Within DFT-HSE06, B diffusing interstitially in TeZn (1+ charge state) (remark: In earlier runs, with structures that HSE06 relaxed itself, its barrier was 0.99 eV, so r2SCAN's may not suit this or the later methods; this method missed its lab check) is found to have a migration barrier (in all three dimensions) of 0.88 eV. Within RPA+ on HSE06's orbitals, V_N-mediated O_N diffusion in hexagonal BN (2+ charge state) (remark: The guest and the vacancy have formal charges of one sign, so they may repel, and be kept together only by the definition; At the highest saddle the closed shell isn't the lowest electronic state; this method missed its lab check) is found to have a migration barrier (within the (0 0 1) plane) of 6.05 eV. Within RPA+ on r2SCAN's orbitals, Ge migration by the interstitial mechanism in GaAs (zinc-blende, charge 0) is found to have a migration barrier (in all three dimensions) of 0.83 eV. Within HSE06 on a learned potential's paths, migration of the O vacancy in beta-O5V2 (P2_1/m) (ion charge: -2, path: the easiest) is found to have a migration barrier of 0.95 eV. Within DFT-r2SCAN, V_Pt-mediated Cr_Pt diffusion in Pt (remark: In r2SCAN the guest polarises the host, so that the supercell has 14 Bohr magnetons at the lowest form, and 8 at the saddle) is found to have a migration barrier (in all three dimensions) of 1.28 eV, a top of the highest hop in which the guest moves of 1.12 eV, an activation energy of diffusion of 1.82 eV, a vacancy formation energy of 0.58 eV and a solute-vacancy binding energy (positive if they attract) of 0.04 eV. O diffusing interstitially in AlN (2- charge state) was studied in RPA+ on r2SCAN's orbitals (remark: this method missed its lab check), where its migration barrier (within the (0 0 1) plane) equals 1.24 eV. Within RPA+ on r2SCAN's orbitals, migration of the O vacancy in rutile GeO2 (2+ charge state) (remark: not checked against measurements) is found to have a migration barrier (one hop, over the shortest distance, 2.42 Å) of 0.65 eV. Within RPA+ on r2SCAN's orbitals, Cl diffusing interstitially in θ-Al2O3 (1- charge state) (remark: this method missed its lab check) is found to have a migration barrier (along [0 1 0]) of 0.38 eV. Within RPA+ on r2SCAN's orbitals, N diffusing interstitially in MgO (1+ charge state, unpaired electrons: 2) (remark: this method missed its lab check) is found to have a migration barrier (in all three dimensions) of 2.41 eV. Within DFT-HSE06, V_P-mediated S_P diffusion in InP (neutral charge state) (remark: this method missed its lab check) is found to have a migration barrier (in all three dimensions) of 2.20 eV. Al diffusing interstitially in bixbyite O3Y2 (1+ charge state) was studied in DFT-HSE06 (remark: this method missed its lab check), where its migration barrier (in all three dimensions) equals 0.81 eV. Fe migration by the interstitial mechanism in SiO2 (α-quartz, charge +2, unpaired electrons: 4) was studied in DFT-HSE06 (remark: this method missed its lab check), where its migration barrier (along [0 0 1]) equals 0.09 eV. Cr diffusing interstitially in Si (1+ charge state, unpaired electrons: 5) was studied in RPA+ on HSE06's orbitals, where its migration barrier (in all three dimensions) equals 0.76 eV. Ta migration by the vacancy mechanism in Ag (Fm-3m) (fcc, on Ag's site, paired with a vacancy of Ag) was studied in DFT-r2SCAN (remark: The lowest form has the vacancy as far from the guest as the definition allows, so they may repel, and be kept together only by the definition), where its migration barrier (in all three dimensions) equals 1.10 eV, its top of the highest hop in which the guest moves equals 1.10 eV, its activation energy of diffusion equals 1.95 eV, its vacancy formation energy equals 0.86 eV and its solute-vacancy binding energy (positive if they attract) equals 0.01 eV. O diffusing interstitially in orthorhombic F3Y (2- charge state) was studied in DFT-HSE06 (remark: this method missed its lab check), where its migration barrier (within the (1 0 0) plane) equals 0.95 eV. V_Cu-mediated Zn_Cu diffusion in Cu was studied in DFT-r2SCAN, where its migration barrier (in all three dimensions) equals 0.80 eV, its top of the highest hop in which the guest moves equals 0.58 eV, its activation energy of diffusion equals 1.89 eV, its vacancy formation energy equals 1.18 eV and its solute-vacancy binding energy (positive if they attract) equals 0.09 eV. Experimentally, Cu (fcc, Fm-3m) has an activation energy of diffusion of 1.9588 eV (for Zn). W migration by the interstitial mechanism in HfZrO4 (Pc) (ordered ferroelectric, charge +2) was studied in DFT-r2SCAN, where its migration barrier (along [0 0 1]) equals 2.84 eV, its upper bound on the migration barrier (within the (0 1 0) plane) equals 3.23 eV and its upper bound on the migration barrier (in all three dimensions) equals 3.94 eV. Migration of the Ba vacancy in cubic BaO3Zr (ion charge: 2, path: the easiest) was studied in HSE06 on a learned potential's paths, where its migration barrier equals 3.99 eV. V_Ti-mediated Co_Ti diffusion in NTi was studied in DFT-r2SCAN (remark: The lowest form has the vacancy as far from the guest as the definition allows, so they may repel, and be kept together only by the definition), where its migration barrier (in all three dimensions) equals 3.11 eV and its top of the highest hop in which the guest moves equals 1.50 eV. Within DFT-HSE06, K diffusing interstitially in zinc-blende SZn (1+ charge state) (remark: The lowest form's or the saddle's largest moves, in the smaller cell and then in HSE06, add up to over 0.8 Å, so HSE06's value is less sure; this method missed its lab check) is found to have a migration barrier (in all three dimensions) of 0.26 eV. Zn diffusing interstitially in β-N4Si3 (neutral charge state) was studied in RPA+ on HSE06's orbitals (remark: In this method r2SCAN's two structures are level within 0.03 eV, so they probably aren't its own minimum and saddle, and its own barrier may be higher; this method missed its lab check), where its migration barrier (along [0 0 1]) equals 0.01 eV. Within DFT-HSE06, Ag migration by the interstitial mechanism in BeO (P63mc) (wurtzite, charge +1) (remark: In r2SCAN a form with the displaced host atom further from the guest, or the host further rearranged, lies up to 0.2 eV below the lowest compact form) is found to have a migration barrier (within the (0 0 1) plane) of 0.81 eV. Within DFT-HSE06, P migration by the interstitial mechanism in GaN (P63mc) (wurtzite, charge +3) is found to have a migration barrier (within the (0 0 1) plane) of 1.23 eV. Co diffusing interstitially in bulk 2H-S2W (neutral charge state, unpaired electrons: 1) was studied in RPA+ on HSE06's orbitals (remark: The program warned of gap_may_close; this method missed its lab check), where its migration barrier (within the (0 0 1) plane) equals 0.90 eV. Cu diffusing interstitially in GaSb (1+ charge state) was studied in DFT-HSE06, where its migration barrier (in all three dimensions) equals 0.13 eV. Within DFT-HSE06, Li migration by the vacancy mechanism in LiBr (rock-salt, charge -1) is found to have a migration barrier (one hop, over the shortest distance, 3.87 Å) of 0.31 eV. Within DFT-r2SCAN, migration of the In vacancy in bixbyite In2O3 (3- charge state) (remark: not checked against measurements) is found to have a migration barrier (one hop, over the second shortest distance, 3.37 Å) of 2.11 eV. Within r2SCAN on a learned potential's paths, migration of the Sr vacancy in AlPd2Sr2 (Fdd2) (path: the easiest) is found to have a migration barrier of 0.48 eV. Pd diffusing interstitially in bixbyite O3Sc2 (Ia-3) (2+ charge state, unpaired electrons: 2) was studied in DFT-r2SCAN (remark: If the spin changes on the way, to 0 unpaired electrons, the barrier in r2SCAN could be as low as 1.37 eV; If the spin changes on the way, to 0 unpaired electrons, the barrier in HSE06 could be as low as 1.28 eV), where its migration barrier (in all three dimensions) equals 1.98 eV. Within DFT-HSE06, Al diffusing interstitially in diamond-cubic C (1+ charge state) is found to have a migration barrier (in all three dimensions) of 0.58 eV. Within DFT-HSE06, Co diffusing interstitially in bulk 2H-Se2W (neutral charge state, unpaired electrons: 1) (remark: At the lowest form or the saddle a carrier is only weakly bound, and spreads over much of the supercell; this method missed its lab check) is found to have a migration barrier (within the (0 0 1) plane) of 0.87 eV. Within DFT-r2SCAN, V_Sn-mediated Sr_Sn diffusion in rutile O2Sn (P4_2/mnm) (6- charge state) (remark: The guest and the vacancy have formal charges of one sign, so they may repel, and be kept together only by the definition) is found to have a migration barrier (in all three dimensions) of 2.54 eV.